Simulation summary

SCAN+rVV10 gives In2Ga4AsPSb4 (Cm) (remark: doubtful: it includes the strain energy of another functional's geometry) an E_form of -0.12 eV atom⁻¹. PBEsol gives Al4Co5Ge (P4/mmm) an E_form of -0.52 eV atom⁻¹. r²SCAN gives V2CaO6 (P4/mmm) an E_form of -2.68 eV atom⁻¹. When V2CaO6 (C2/m) is measured, the formation enthalpy is -2329.3 kJ/mol (single crystal, 298 K). PET-OMAD-S (machine-learned potential) predicts that Ga4AlNAs4 (R3m) has an E_form of -0.26 eV atom⁻¹. PET-OMAD-S (machine-learned potential) gives Mo3V4 (I4/mmm) an E_form of -0.10 eV atom⁻¹. r²SCAN gives Ta2NiSi2 (P4/mbm) an E_form of -0.45 eV atom⁻¹. HSE06 gives Cs3TaSe4 (I-42m) an E_form of -1.22 eV atom⁻¹. LDA gives AgRbSiH6 (P312) an E_form of -0.05 eV atom⁻¹. PBEsol gives Ga2PbTe4 (Cccm) an E_form of -0.30 eV atom⁻¹. LDA gives GaCr4 (I4/m) (remark: doubtful: it includes the strain energy of another functional's geometry) an E_form of -0.01 eV atom⁻¹. HSE06 predicts that ordered Mg0.25Cd0.75S (I-42m) has an E_form of -0.94 eV atom⁻¹. RPA@r2SCAN gives Pt3TeS3Se2 (P3m1) an E_form of -0.39 eV atom⁻¹. RPA@r2SCAN gives ReMoSe4 (Cmmm) an E_form of -0.10 eV atom⁻¹. PET-OMat-S (machine-learned potential) predicts that RuCu (Pm-3m) has an E_form of 0.44 eV atom⁻¹. r²SCAN gives Ni6MnTa (P4/mmm) an E_form of -0.26 eV atom⁻¹. r²SCAN gives ZrTi5VN7 (R3m) an E_form of -1.80 eV atom⁻¹.